Computed values

WZ aluminum arsenide, -1.2% [11-20] uniaxial strain / DFT-PBEsol / energy relative to the unstrained structure 1.130 meV/atom / uniaxial stress (tension positive) -1.290 GPa
zinc-blende ZnS (F-43m), -2.4% (001) biaxial strain / PET-OMat-S (machine-learned potential) / energy relative to the unstrained structure 6.833 meV/atom / average in-plane normal stress (+ tensile, − compressive) -2.315 GPa
Ba2FeVO6 (Pmm2), -2.4% [100] uniaxial strain / MACE-MPA-0 (machine-learned potential) / energy relative to the unstrained structure 5.398 meV/atom / uniaxial stress (tension positive) -4.465 GPa
In2PSb (P-4m2), +2.4% shear strain between [100] and [001] / DFT-PBEsol / energy relative to the unstrained structure 1.614 meV/atom / shear stress τ 0.735 GPa
Ga2PSb (P-4m2), +0.5% (001) biaxial strain / PBE+D4 / energy relative to the unstrained structure 0.403 meV/atom / average in-plane normal stress (+ tensile, − compressive) 0.497 GPa
NaLiCr2F8 (Immm), +1.6% (100) biaxial strain / revPBE (remark: doubtful: it includes the strain energy of another functional's geometry) / energy relative to the unstrained structure -3.831 meV/atom
LiGeNbO5 (Pnma), -1% [100] uniaxial strain / DFT-PBE / energy relative to the unstrained structure 0.509 meV/atom / uniaxial stress (tension positive) -1.083 GPa
Sc2InAl3N6 (Cm), -4.5% (001) biaxial strain / PET-OMat-S (machine-learned potential) / energy relative to the unstrained structure 48.43 meV/atom / average in-plane normal stress (+ tensile, − compressive) -15.02 GPa
B2PN, sheet, +3% biaxial strain in its plane / DFT (r2SCAN) / energy relative to the unstrained structure 47.59 meV/atom / average in-plane stress σ_2D (+ tensile, − compressive) 6.551 N/m
zinc-blende cadmium sulfide (F-43m), -0.5% (001) biaxial strain / PET-OMat-S (machine-learned potential) / energy relative to the unstrained structure 0.224 meV/atom / average in-plane normal stress (+ tensile, − compressive) -0.267 GPa
Zn2SeTe (P3m1), +3% [0001] uniaxial strain / DFT (LDA) / energy relative to the unstrained structure 7.001 meV/atom / uniaxial stress (tension positive) 3.042 GPa
YTlBr4 (Cmmm), uniaxial ε_[001] = +2.25%, ε_⊥ = 0 / DFT (LDA) / energy relative to the unstrained structure 1.913 meV/atom / uniaxial stress (tension positive) 0.853 GPa
Sn6Ge3Si (R3m), under biaxial strain of +1.6% in the (0001) plane, other dimensions fixed / GFN1-xTB (tight binding) / energy relative to the unstrained structure 5.792 meV/atom / average in-plane normal stress (+ tensile, − compressive) 1.858 GPa
SrZn2Ge2 (I4/mmm), +2% [100] uniaxial strain / SevenNet-l3i5 (machine-learned potential) / energy relative to the unstrained structure 1.193 meV/atom / uniaxial stress (tension positive) 0.899 GPa
SrGeMoO6 (P312), -0.75% biaxial strain in the (11-20) plane / DFT-PBE / energy relative to the unstrained structure 0.706 meV/atom / average in-plane normal stress (+ tensile, − compressive) -0.975 GPa
AlGaB2N4 (Amm2), uniaxial ε_[001] = +2%, ε_⊥ = 0 / MACE-MPA-0 (machine-learned potential) / energy relative to the unstrained structure 3.927 meV/atom / uniaxial stress (tension positive) 7.559 GPa
Be5Pd (F-43m), +1% (110) biaxial strain / PET-OMat-S (machine-learned potential) / energy relative to the unstrained structure 1.892 meV/atom / average in-plane normal stress (+ tensile, − compressive) 3.338 GPa
alpha-gallium phosphate, +1.5% shear, axes [1-100] and [0001] / DFT-PBE / energy relative to the unstrained structure 0.355 meV/atom / shear stress τ 0.555 GPa
VMoN2 (P-3m1), +1% uniaxial strain along [0001] / SevenNet-l3i5 (machine-learned potential) / energy relative to the unstrained structure 2.129 meV/atom / uniaxial stress (tension positive) 7.177 GPa
SiGeC14 (Imm2), +3% biaxial strain in the (001) plane / PET-OMAD-S (machine-learned potential) / energy relative to the unstrained structure 27.61 meV/atom / average in-plane normal stress (+ tensile, − compressive) 20.20 GPa
Ag3Cu2In (P-6m2), +3% (0001) biaxial strain / DFT-PBE (remark: doubtful) / energy relative to the unstrained structure 12.04 meV/atom
Ag2Cu2OS (Cmm2), -3% uniaxial strain along [100] / SevenNet-l3i5 (machine-learned potential) (remark: doubtful: it relaxed to a cell whose proportions differ from the given one's by over 8%) / energy relative to the unstrained structure 1.061 meV/atom / uniaxial stress (tension positive) -0.588 GPa
BST50 (BaSrTi2O6) (Amm2), +3% [010] uniaxial strain / DFT-PBE / energy relative to the unstrained structure 6.200 meV/atom / uniaxial stress (tension positive) 5.196 GPa
GaAlBi2 (P-4m2), -2% [001] uniaxial strain / DFT (LDA) / energy relative to the unstrained structure 1.685 meV/atom / uniaxial stress (tension positive) -0.889 GPa